Relaxed structures from a DFT study of interstitial F near the interface of amorphous Al2O3 on amorphous InGaZn4O7

They can include metastable forms and reference structures, such as a clean host or a free molecule. Learned potentials proposed many of the starting structures, and made any amorphous part.

A periodic cell (Al104FGa22In22O310Zn88, charge +1), relaxed in HSE06:
547
Lattice="11 11 0 -11 11 0 0 0 25.5228" pbc="T T T"
Zn 3.536 4.369 0.028
Al -7.38 12.349 0.016
Al 3.63 12.357 0.016
Zn 3.578 15.398 0.052
Zn 0.552 1.328 0.182
O -2.447 7.752 0.179
Zn 0.566 12.358 0.187
O -5.51 14.868 0.17
O 5.528 14.897 0.174
O -2.418 18.773 0.183
Al -0.307 4.564 0.319
Al -0.296 15.604 0.338
Zn 2.255 17.979 0.345
Zn 2.219 7.013 0.419
Zn -0.492 7.895 0.426
Zn -5.908 8.637 0.381
Zn 5.095 8.663 0.388
Zn -0.463 18.916 0.43
Ga -4.361 11.499 0.512
Ga 6.657 11.507 0.496
O -4.005 9.729 0.587
O 7.02 9.74 0.569
In -3.433 5.815 0.675
In -3.4 16.846 0.678
O -7.798 8.841 0.76
O 3.207 8.867 0.784
O 2.994 5.601 1.405
O -4.985 7.194 1.427
O 6.021 7.215 1.42
Zn -2.381 13.307 1.419
Zn 8.622 13.303 1.418
O 2.997 16.622 1.421
O -7.069 12.879 1.673
O 3.95 12.869 1.678
O -0.565 1.547 1.82
O -0.57 12.561 1.818
O -3.238 3.984 2.066
O -0.126 4.453 2.102
O 0.885 7.585 2.076
In -3.258 8.444 2.117
In 7.748 8.464 2.113
O -4.136 12.373 2.112
O 6.876 12.367 2.1
O -3.239 14.992 2.051
O -0.136 15.494 2.12
O 0.863 18.609 2.081
In -5.292 14.201 2.255
In 5.709 14.189 2.27
Zn 4.465 6.518 2.351
Zn 4.461 17.52 2.383
Zn 1.364 5.673 2.562
O -2.316 6.589 2.562
Zn -8.643 8.906 2.601
Zn 2.359 8.914 2.627
Zn 1.364 16.713 2.561
O -2.335 17.597 2.557
Zn -0.29 10.893 2.787
Zn 10.721 10.895 2.809
O -1.471 9.351 2.941
O -9.322 10.688 3.016
O 1.667 10.696 2.995
Ga -7.952 11.96 3.03
Ga 3.042 11.962 3.028
O -1.471 20.363 2.957
Zn 0.337 2.779 3.149
Zn 0.331 13.799 3.143
O 4.873 4.882 3.3
O 4.855 15.866 3.308
Zn -0.527 7.668 3.496
Zn -0.52 18.689 3.518
In -2.067 4.811 3.637
O -7.215 7.916 3.606
O 3.792 7.901 3.599
O -4.05 9.571 3.641
O 6.949 9.577 3.639
In -2.072 15.825 3.631
O 2.177 2.441 3.798
O -6.594 11.009 3.804
O 4.396 11.008 3.803
Zn -4.687 11.633 3.844
Zn 6.306 11.633 3.838
O 2.171 13.452 3.78
O 1.956 5.439 4.433
Zn -5.734 8.945 4.431
Zn 5.265 8.945 4.423
O -5.497 13.541 4.356
O 5.541 13.526 4.356
O 1.945 16.469 4.433
In 3.453 3.849 4.62
Ga -2.366 9.99 4.596
Ga 8.635 10 4.601
In 3.414 14.862 4.64
O -0.8 3.375 4.68
O -0.809 14.393 4.672
Zn -5.261 5.703 4.833
Zn 5.738 5.739 4.828
O 0.912 8.351 4.811
O -0.753 11.149 4.768
O 10.27 11.152 4.792
O 0.911 19.371 4.835
O -1.039 6.281 5.019
Zn 2.6 7.293 5.044
O -1.059 17.306 5.023
Zn 2.597 18.314 5.061
Zn -10.002 10.307 5.241
Zn 0.96 10.291 5.231
O -3.433 5.003 5.27
O 7.662 11.417 5.347
O -3.441 16.016 5.263
O -3.343 11.412 5.354
O -4.671 7.36 5.545
O 6.34 7.377 5.564
In 0.383 4.806 5.721
Zn -6.731 11.506 5.677
Zn 4.242 11.497 5.682
In 0.369 15.837 5.72
O -2.095 8.6 5.784
O -2.089 19.627 5.803
Ga -2.901 6.831 5.897
Zn 9.401 12.547 5.917
Zn -1.597 12.57 5.893
Ga -2.89 17.853 5.901
O 4.635 4.646 6.082
O 2.391 11.232 6.147
O 4.636 15.619 6.081
O -5.97 9.742 6.194
O 5.027 9.744 6.173
O -8.574 11.249 6.185
In -4.567 14.239 6.168
In 6.431 14.203 6.184
In -0.262 7.885 6.544
O 1.79 14.608 6.644
In -0.259 18.933 6.572
O 1.808 3.586 6.674
O 3.232 7.711 6.814
O 3.24 18.724 6.827
Zn -4.395 10.782 6.889
Zn 6.586 10.81 6.879
Zn 1.507 1.673 6.989
O -5.621 12.46 6.994
O 5.348 12.453 7
Zn 1.516 12.674 6.983
O 8.169 13.434 7.148
O -2.817 13.491 7.119
Zn -5.677 8.107 7.21
Zn 5.312 8.147 7.229
O 0.539 6.124 7.416
O 0.716 9.473 7.366
Zn -8.166 9.601 7.399
Zn 2.783 9.595 7.372
O 0.548 17.168 7.408
O 0.771 20.483 7.406
O -0.319 12.504 7.53
O -0.299 1.475 7.576
O -2.297 6.83 7.709
O -2.297 17.873 7.723
Zn 4.687 5.14 7.965
Zn 4.669 16.09 7.97
Zn 2.317 6.764 8.187
O 6.236 15.01 8.2
O -4.752 15.051 8.196
Zn 2.33 17.791 8.22
O -4.265 9.596 8.407
O 6.684 9.641 8.408
Ga 1.956 3.843 8.522
O -5.424 6.734 8.524
O 5.596 6.774 8.544
Zn -0.018 10.831 8.51
Zn -6.764 12.192 8.53
Zn -1.281 13.873 8.539
Ga 1.966 14.836 8.509
Zn -1.328 2.817 8.551
Zn 4.228 12.178 8.568
Zn 0.032 21.814 8.573
O 2.526 13.097 8.788
Zn 6.977 13.337 8.82
Zn -3.982 13.372 8.761
Zn -3.689 16.613 8.833
Zn -3.72 5.575 8.868
Zn -0.798 5.674 8.948
O -7.156 10.319 8.928
O 3.801 10.293 8.883
O -8.425 13.138 8.899
Zn -0.731 16.718 8.941
O 3.118 5.111 9.117
In -2.696 8.446 9.071
In 8.22 8.492 9.069
O 3.093 16.132 9.083
O 0.391 3.985 9.433
O -2.233 4.399 9.379
O 0.405 14.999 9.441
O -2.19 15.473 9.368
O 9.491 10.044 9.594
O -1.564 10.114 9.58
O 2.29 7.706 9.799
O -5.316 12.424 9.876
O 5.676 12.352 9.931
O 2.423 18.716 9.86
Zn -5.311 10.209 10.036
Zn 5.64 10.227 10.097
O 1.093 10.959 10.108
O 8.563 12.948 10.084
O -2.43 13.05 10.067
O -0.641 7.121 10.227
O -9.845 10.921 10.188
O -0.45 18.088 10.274
O -3.508 7.071 10.379
Zn -5.519 7.256 10.381
Zn 5.535 7.285 10.417
O -3.451 18.057 10.402
In 2.777 9.586 10.609
In -8.152 9.605 10.679
Ga -2.46 11.352 10.737
Ga 8.526 11.251 10.764
In -8.882 12.656 10.908
In 2.069 12.679 10.86
Ga 1.016 7.229 10.992
Ga -2.594 3.597 11.144
Ga -2.557 14.689 11.117
Ga 1.186 18.203 11.081
Zn 3.457 5.144 11.202
O -6.238 8.85 11.239
O 4.682 8.823 11.214
Zn -0.26 9.911 11.19
Zn -0.233 20.76 11.198
O 7.196 10.19 11.299
O -3.879 10.458 11.34
Ga -5.57 13.482 11.319
O 3.631 14.142 11.265
Zn 3.494 16.048 11.256
Zn 0.372 4.333 11.396
Ga 5.349 13.434 11.404
O 6.592 14.849 11.381
O -4.371 14.891 11.39
Zn 0.372 15.42 11.427
O -7.264 14.2 11.577
Zn -1.95 17.939 11.643
Zn -2.105 6.962 11.73
O 3.248 11.253 11.783
O -1.418 4.896 11.854
O 4.951 6.135 11.94
O 1.125 8.799 11.924
O -7.623 11.319 11.858
O -1.441 15.974 11.912
O 1.629 5.757 11.996
O -6.058 6.137 11.958
O 1.21 19.783 12.014
O 0.692 2.543 12.126
O 9.793 11.157 12.098
O -1.221 11.325 12.093
O 0.673 13.629 12.095
O 1.741 16.733 12.099
O -1.671 8.683 12.597
O -1.629 19.517 12.706
O -2.456 2.488 12.816
Zn -4.535 5.27 12.79
Zn -4.506 16.328 12.788
Ga -0.803 1.684 12.922
O -2.479 13.607 12.888
Zn 4.562 7.838 12.977
Zn -6.255 7.859 12.97
Zn 7.688 9.475 13.048
Zn -3.297 9.648 12.981
O 5.357 12.603 13.041
Ga -0.794 12.841 12.991
O -5.391 12.599 13.061
Al 3.938 11.537 13.348
Al -6.941 11.611 13.416
O -3.008 6.345 13.541
Zn -0.019 8.752 13.56
Zn -1.19 5.351 13.724
Zn 0.042 19.615 13.664
Zn -6.623 14.295 13.763
F 3.26 4.87 13.874
O 2.813 7.557 13.858
Zn -1.347 16.399 13.884
O -3.11 17.137 13.867
O 3.037 18.6 13.888
Al 1.806 6.01 13.97
Ga -3.851 13.249 14.045
O 6.198 8.268 14.087
O -4.662 8.448 14.101
Zn 1.561 13.838 14.079
Al 2.113 17.066 14.053
Zn 1.492 2.7 14.161
O 4.151 9.995 14.249
Zn 4.475 14.016 14.183
O 2.908 15.437 14.23
O 0.711 4.503 14.341
O 0.174 6.923 14.331
O 3.016 12.618 14.306
O -7.801 12.864 14.262
O -4.799 14.912 14.321
O 0.344 17.782 14.33
O -6.8 10.113 14.367
O -0.167 15.064 14.423
O 6.36 15.098 14.417
O -0.021 1.447 14.535
O 0.013 12.487 14.53
Ga 7.883 14.013 14.488
O 7.18 10.505 14.646
O -3.821 10.802 14.571
O -9.776 9.805 14.738
O 1.14 9.823 14.665
Al 2.718 9.023 14.848
O -1.685 3.994 14.936
Al -3.452 7.377 14.914
Al -8.183 9.026 14.908
Al -3.718 18.268 15.112
Al 5.67 9.744 15.229
Al -5.226 9.857 15.243
Al 0.335 11.138 15.518
Al -10.742 11.055 15.563
O -3.207 12.971 15.8
O 2.191 5.854 15.897
O -1.968 7.965 15.875
O 9.661 10.317 15.924
O 7.892 12.823 15.922
Al -0.236 3.985 15.962
Al -0.361 7.103 15.982
O -1.333 10.556 15.95
Al 8.048 11.095 16.009
Al -2.93 11.267 16.006
Al -4.835 15.547 16.012
O 2.022 17.015 16.025
O 3.644 6.05 16.132
Al -0.081 14.836 16.125
Al 3.113 15.375 16.142
Al 6.004 15.832 16.077
O 4.447 16.67 16.062
Al 0.426 17.703 16.115
O 6.238 6.285 16.193
O -4.164 6.465 16.197
O 4.657 14.196 16.173
O -2.312 18.675 16.155
O 1.561 3.237 16.33
O 1.614 14.266 16.292
O -6.364 14.477 16.311
Al 2.988 4.27 16.492
O -7.861 8.555 16.547
O 3.037 8.781 16.512
O 5.346 11.133 16.557
O -5.614 11.282 16.565
O 6.177 8.789 16.678
O -4.634 8.983 16.686
O -0.659 16.481 16.729
O -0.753 5.62 16.754
O -3.316 15.282 16.88
O 0.255 8.381 17.049
Al -1.326 9.197 17.043
O 0.924 11.543 17.047
O 0.322 19.228 17.014
Al -1.355 19.882 16.983
O -3.56 4.205 17.055
O -10.167 11.564 17.064
Al 4.907 12.745 17.145
Al -6.112 12.866 17.183
O -1.029 13.935 17.247
O -1.008 3.12 17.309
Al 3.519 17.443 17.411
Al 1.684 12.984 17.524
Al -2.871 13.643 17.5
Al 1.552 1.992 17.607
Al -2.305 5.315 17.646
Al 8.048 13.583 17.554
Al -2.207 16.461 17.614
Al 6.333 7.381 17.81
Al -4.547 7.482 17.769
Al 1.875 8.814 17.758
O 7.707 10.82 17.753
O -3.237 11.029 17.753
Al 1.925 19.707 17.811
Al 3.456 6.359 17.892
O -7.708 12.583 17.926
Al 6.026 10.15 17.96
Al -4.895 10.29 17.982
O 3.336 12.512 17.966
O 3.155 15.7 17.959
O 3.027 4.672 18.193
O 6.231 13.316 18.242
O -4.741 13.505 18.172
O -5.969 6.633 18.446
O -3.19 6.593 18.547
O -3.264 17.536 18.535
O 5.023 6.445 18.597
O 2.304 7.337 18.649
O 2.408 18.216 18.575
O -1.521 9.514 18.748
O -1.457 20.409 18.683
O -8.768 10.081 18.833
O 2.149 10.084 18.916
O 1.161 13.915 18.941
O 8.899 12.831 18.982
O 1.144 2.883 19.071
Al -0.752 3.093 19.128
O 5.926 8.739 19.082
O -4.978 8.871 19.076
O -2.15 12.957 19.064
Al -0.7 14.097 19.119
O -1.748 15.604 19.144
O -1.835 4.566 19.23
Al 8.935 11.079 19.206
O 5.083 11.078 19.327
O -5.867 11.229 19.307
Al -2.032 11.212 19.297
Al 3.325 11.343 19.294
Al -7.647 11.381 19.254
Al 2.547 15.165 19.497
Al 5.755 14.093 19.732
Al 2.505 4.102 19.805
Al -5.165 14.094 19.763
O 1.16 16.287 20.049
O -4.556 4.698 20.057
O 1.095 5.359 20.101
Al -5.805 5.94 20.06
Al -1.035 8.555 20.124
O 3.966 14.091 20.129
O 0.767 19.414 20.149
Al -0.957 19.517 20.09
Al -2.861 5.662 20.189
O -6.961 14.047 20.185
O -4.482 15.678 20.152
Al -2.8 16.621 20.173
Al 5.238 5.878 20.256
O 0.68 8.459 20.259
O 10.707 11.242 20.284
O -0.329 11.304 20.312
Al 2.058 17.956 20.305
Al 1.896 7.053 20.381
Al -9.789 10.155 20.43
O -1.714 7.047 20.494
Al 1.162 10.195 20.487
O -1.707 18.035 20.452
Al -5.921 8.626 20.557
Al 5.034 8.627 20.602
O -3.206 10.85 20.59
O 7.778 10.806 20.56
O 3.582 16.581 20.62
O 3.592 5.524 20.7
Al 6.118 11.323 20.837
O -8.504 11.411 20.799
O 2.464 11.44 20.848
O -7.652 8.321 20.949
Al -4.862 11.329 20.874
O -0.516 3.045 20.976
O 3.309 8.31 20.997
O -0.43 14.048 20.955
O 5.922 13.044 21.148
O -5.105 7.148 21.175
O -4.96 13.06 21.177
O 5.869 7.165 21.264
Al 0.454 4.434 21.429
Al 0.603 15.388 21.431
O -5.672 9.973 21.646
Al -0.245 1.434 21.66
O -1.484 9.225 21.702
O 5.313 9.982 21.667
Al -0.24 12.465 21.72
O -1.458 20.193 21.662
O 2.109 3.814 21.933
Al -6.574 13.582 21.897
Al 4.287 13.617 21.863
O -2.648 5.575 22.049
O 2.208 14.78 22.044
O -2.591 16.56 22.035
O 1.85 17.636 22.116
O 1.828 6.662 22.165
Al -1.975 7.311 22.228
Al 8.428 10.498 22.236
Al -1.969 18.313 22.196
Al -2.58 10.52 22.275
O -10.013 10.064 22.367
O 0.933 10.128 22.416
Al 3.262 5.335 22.527
O 9.253 12.132 22.533
Al 3.301 16.334 22.498
Al -8.617 11.315 22.58
Al 2.358 11.343 22.637
O -1.756 12.165 22.567
Al -8.007 8.065 22.721
Al 2.993 8.06 22.779
O -6.976 12.118 22.766
O 3.983 12.149 22.81
O -6.272 15.07 22.838
O 4.73 15.079 22.815
O 1.104 1.621 22.893
O -0.263 4.859 22.983
O 7.647 7.934 23.04
O -3.367 7.955 23.028
O -4.151 11.32 23.016
O 6.86 11.312 23.009
O 1.082 12.657 22.963
O -0.19 15.817 22.97
O -6.768 6.827 23.134
Al -5.009 7.212 23.084
Al 5.981 7.231 23.142
O 4.214 6.805 23.192
O -0.561 7.516 23.298
O -0.544 18.493 23.258
Al -2.081 4.602 23.365
Al -0.388 9.331 23.409
Al -5.911 10.541 23.391
Al 5.085 10.566 23.389
O -3.441 14.403 23.419
O 7.549 14.378 23.401
Al -2.023 15.597 23.355
Al -0.361 20.307 23.367
O -7.714 9.838 23.467
O 3.269 9.833 23.486
Al 7.912 12.661 23.549
Al -3.109 12.683 23.568
Al 0.841 17.366 23.645
Al 1.64 3.247 23.719
Al 0.815 6.366 23.676
Al 1.66 14.298 23.778
O -2.035 9.967 23.941
O 8.992 9.952 23.898
Al -4.952 15.23 24.039
Al 6.041 15.217 24.009
O 2.251 5.048 24.051
O -5.244 8.863 24.097
O 5.757 8.868 24.101
O 2.3 16.111 24.082
O -4.45 5.875 24.213
O 1.948 7.86 24.245
O -4.455 16.885 24.249
O 1.958 18.87 24.193
Al -3.303 8.897 24.573
Al 7.727 8.904 24.565
O -7.976 13.721 24.699
O 3.034 13.758 24.755
Al -8.866 9.568 24.98
Al 2.125 9.575 25.007
O 0.392 3.148 25.058
O -1.934 4.729 25.142
O 0.305 9.53 25.112
O -5.951 11.402 25.087
O 5.058 11.406 25.088
O 0.417 14.189 25.111
O -1.908 15.756 25.13
O 0.318 20.533 25.074
O -3.003 12.488 25.285
O 8.028 12.482 25.271
O 0.345 6.138 25.426
O 2.179 11.339 25.436
O 0.363 17.165 25.412
O -8.822 11.323 25.454
